{"formula": "rocksalt ScN", "case": "neutral missing N atom (v(N))", "xc": "r2SCAN with the RPA's correction", "V_N formation energy (RPA-corrected) [eV]": 3.19}
{"formula": "CuHf2N3", "sg": "R-3m", "case": "neutral missing N atom (v(N))", "xc": "r2SCAN with the RPA's correction", "V_N formation energy (RPA-corrected) [eV]": 3.70}
{"formula": "LaAl2N3", "sg": "Cmc21", "case": "neutral missing N atom (v(N))", "xc": "the RPA on a vacancy (on r2SCAN's orbitals, as a correction to PBEsol)", "V_N formation energy (RPA-corrected) [eV]": 4.13}